Simulation summary

## monoclinic Mg3Pt4Zn in No. 12, substitutional Pb impurity at the Mg site (PbMg) (next to 8 Pt and 4 Zn), 1 of 12 replaced
DFT (PBEsol) results
remark: doubtful
D(E) averaged from about 0.4 eV below to about 0.4 eV above E_F: 0.250 states/eV per atom

## orthorhombic Ti5Ni4Pd2Al in No. 44
PET-OMat-S (machine-learned potential) results
mean atomic volume: 14 Å³ per atom

## InGaTe3 in P21/c, (001) surface, 5.5 Å film
DFT (PBEsol) results
surface energy: 0.2 J/m2

## orthorhombic K2NaInSb2 in No. 64, substitutional Pb impurity at the In site (PbIn), 1 of 4 replaced
HSE06 hybrid DFT results
remark: doubtful: a hybrid seldom loses a moment, so this one has probably kept a false state from its start
theoretical width of the largest electronic gap close to E_F: 0.517 eV
theoretical highest occupied to lowest unoccupied eigenvalue gap: 0.000 eV
cell spin magnetic moment: 0.000 μ_B
largest on-site spin moment: 0.000 μ_B

## HfAuAl in P-6m2, (11-20) surface, 11.0 Å film
PET-OMat-S (machine-learned potential) results
surface energy: 1.6 J/m2

## cubic Nb2VW in No. 225, (110) facet, 9.0-Å-thick slab
r2SCAN+SOC results
D(E) averaged from about 0.2 eV below to about 0.2 eV above E_F: 1.127 states/eV per atom

## RuGa2 in Fddd
revPBE0 results
theoretical width of the largest electronic gap close to E_F: 1.191 eV
theoretical highest occupied to lowest unoccupied eigenvalue gap: 1.191 eV
observed: optical gap = 0.85 eV (300 K, direct)

## tetragonal Fe5PtPd4 in No. 123, (101) facet, 10.6-Å-thick slab
HISS results
remark: doubtful: the run may have ended in a false, metastable or unconverged electronic or spin state
magnetization M: 1.8 μB/atom

## SrYCuSe3 in P21/m, (001) surface, 8.7 Å film
DFT (PBEsol) results
surface energy: 0.4 J/m2

## orthorhombic CaLa2Pd in No. 62
PET-OMAD-S (machine-learned potential) results
Hill shear modulus: 13.61 GPa
polycrystalline Young's modulus (Hill): 35.55 GPa
Hill-averaged Poisson ratio: 0.306
isotropic aggregate V_P: 2.869 km s⁻¹
transverse acoustic velocity v_T in polycrystalline form: 1.517 km s⁻¹
Debye temperature Θ_D from the average sound velocity: 162.9 K

## trigonal Zn3S2Te in No. 156, (11-20) facet, 7.9-Å-thick slab
optB88-vdW results
theoretical min. direct gap: 2.048 eV

## Ni3InSn2 in P6/mmm, neutral Sn vacancy, 36-atom cell
r2SCAN meta-GGA results
mean radial shift ⟨Δr⟩ of the defect's first neighbours (negative if inward): 0.045 angstrom
maximum change in position of a host atom: 0.253 angstrom

## monoclinic In4Al2B2SbAs7 in No. 8
MACE-MPA-0 (machine-learned potential) results
mean atomic volume: 25 Å³ per atom

## triclinic In4AlBP4As2 in No. 1
HSE06 hybrid DFT results
mean atomic volume: 23 Å³ per atom

## rhombohedral HfZr2N in No. 166, substitutional F impurity at the N site (FN), 1 of 7 replaced
N12 results
D(E) averaged from about 0.4 eV below to about 0.4 eV above E_F: 0.950 states/eV per atom

## tetragonal Rh2PdSb in No. 139, substitutional Pt impurity at the Rh site (PtRh), 1 of 16 replaced
r2SCAN meta-GGA results
D(E) averaged from about 0.4 eV below to about 0.4 eV above E_F: 0.867 states/eV per atom